Computed values

Within RPBE on r2SCAN geometries, a Fe_Si center in TiSi2 in No. 63 (lowest-energy inequivalent site, rich limits bounded by the elemental phases or spontaneous vacancy formation, competing compounds not considered) (remark: not checked against measurements) is found to have a solution energy (Ti-rich, Fe from bulk Fe) of -0.23 eV and a solution energy (Si-rich, Fe from bulk Fe) of 0.46 eV.
Mg/Zr co-substituted wurtzite-type AlN with cation fractions x_Mg = 25% and x_Zr = 25% and the dopants segregated into completely filled [0001] columns (Al24Mg12Zr12N48 cell relaxed to zero stress, spatially uniform P reversal passing through the layered hexagonal configuration) was studied in r2SCAN+rVV10, where its mean travel of the anions relative to the cations equals 0.941 Å and its effective charge of an anion over its travel equals -2.95 e.
perovskite SrTiO3 with 4 Ba for Sr in 8 formula units (one quasi-random cell, (110) film at 0% biaxial strain, space group Cc) was studied in LDA (remark: not checked against measurements; for one orientation of the dopants), where its strain energy relative to the stress-free cell equals -0.3 meV per formula unit and its mean in-plane stress (positive if tensile) equals 0.0 GPa.
Within HSE06, an N atom (bonded to 3 Ga at 1.84 to 1.85 Å; 2.2 Å from the defect's centre; 3.5 Å into the GaN from the interface at the N face (000-1) of GaN) at a Ga vacancy (charge -3; 4.2 Å into the GaN from the interface at the N face (000-1) of GaN) in a stack of Al2O3 film on the GaN(0001) substrate (remark: one small model of the interface; the glass has partly ordered) is found to have an intrinsic-atomic-orbital (IAO) charge of N (ground state) of -0.91 e.